Within DFT (r2SCAN), B11 TiAu (space group P4/nmm) is found to have a density of 12.08 g/cm³, an energy above competing phases of 6 meV/atom, a cohesive energy of 4.52 eV/atom and a states at Fermi level of 0.51 per eV per atom.
Ni5Ge (space group Cmme) was studied in DFT (r2SCAN), where its volume equals 11 Å³/atom.
Within DFT (PBEsol), the titanium chromium carbide TiCrC2 (space group P63/mmc) is found to have a net moment of 0.0 μB/atom.
the lithium calcium iodide Li2CaI4 (space group Cmmm) was studied in r²SCAN+rVV10, where its density equals 4.12 g/cm³, its energy above competing phases equals 11 meV/atom and its cohesive energy equals 3.17 eV/atom.
Within DFT (r2SCAN), Mg4SiS6 (space group Cc) is found to have a shear modulus of 21 GPa and a Young's modulus of 54 GPa.
A (010)-oriented surface of titanium vanadium oxide Ti2VO4 (space group Fdd2) was studied in DFT (r2SCAN), where its work function equals 3.6 eV.
Within DFT (r2SCAN), the silver zinc aluminum sulfide AgZn2AlS4 (space group I-42m) (remark: the crystal is unstable) is found to have an energy to give off solid S of 0.63 eV per S atom.
Within rev-vdW-DF2, the lead sulfide Pb6S5 (space group C2/m) is found to have a theoretical band gap of 0.0 eV.
Within DFT (r2SCAN), the palladium thallium arsenide Pd4TlAs3 (space group Imm2) is found to have an energy of formation of -0.3 eV/atom.
A (130)-oriented surface of intermetallic Ti2ZnGa3 (space group Cmmm) was studied in DFT (r2SCAN), where its work function equals 4.3 eV.
Fe3(SO4)4·2H2O (space group P21/c) was studied in PBEsol+DMFT at 600 K, paramagnetic, where its largest instantaneous local moment along one axis by DMFT equals 4.78 μB and its paramagnet's largest lasting local moment along one axis by DMFT equals 4.75 μB.
intermetallic Mn2Fe3 (space group C2/c) was studied in DFT (r2SCAN), where its net moment equals 3.2 μB/atom.